Calculated properties

tetragonal Cu2CdGeTe4 in I-42m
functional: r²SCAN + SOC
remark: The undoped crystal's own electrons and holes change the coefficient by 10 μV/K or more up to 10¹⁹ per cm³ at 300 K, up to 10²⁰ at 600 K and up to 10²⁰ at 900 K, and the second set's often at heavier doping and lower temperature too. Those values, of which some even have their sign reversed, hang on the gap, and on giving electrons and holes the same relaxation time. r2SCAN usually makes a gap too narrow. HSE06 gives these bands a gap of 0.48 eV
undoped Seebeck coefficient at 300 K in the density-of-states scattering model: -89 μV/K
undoped Seebeck coefficient at 600 K in the density-of-states scattering model: -73 μV/K
undoped Seebeck coefficient at 900 K in the density-of-states scattering model: -57 μV/K

β-GaTe
functional: r²SCAN + SOC
remark: The undoped crystal's own electrons and holes change the coefficient by 10 μV/K or more up to 10¹⁸ per cm³ at 600 K and up to 10¹⁹ at 900 K, and the second set's often at heavier doping and lower temperature too. Those values hang on the gap, and on giving electrons and holes the same relaxation time. r2SCAN usually makes a gap too narrow. HSE06 gives these bands a gap of 0.78 eV
undoped Seebeck coefficient at 300 K in the density-of-states scattering model: 339 μV/K
undoped Seebeck coefficient at 600 K in the density-of-states scattering model: 130 μV/K
undoped Seebeck coefficient at 900 K in the density-of-states scattering model: 60 μV/K

orthorhombic Hg2GeO4 in Fddd
functional: r²SCAN + SOC
remark: The undoped crystal's own electrons and holes change the coefficient by 10 μV/K or more up to 10¹⁸ per cm³ at 900 K, and the second set's often at heavier doping and lower temperature too. Those values hang on the gap, and on giving electrons and holes the same relaxation time. r2SCAN usually makes a gap too narrow. HSE06 gives these bands a gap of 2.47 eV
undoped Seebeck coefficient at 900 K in the density-of-states scattering model: -837 μV/K

tetragonal MgCdZn2Te4 in I-42m
functional: r²SCAN + SOC
undoped Seebeck coefficient at 900 K in the density-of-states scattering model: -883 μV/K